Computed values

Compound & Space group & Method & Remark & Energy of mixing from Sr4MgZnSb4 and Sr4MgZnAs4 in the Cm structure [meV/atom] \\
\hline
ordered Sr$_2$Mg$_{0.5}$Zn$_{0.5}$SbAs & Cm, #8 & M06-SX & doubtful: it includes the strain energy of another functional's geometry & 6.554 \\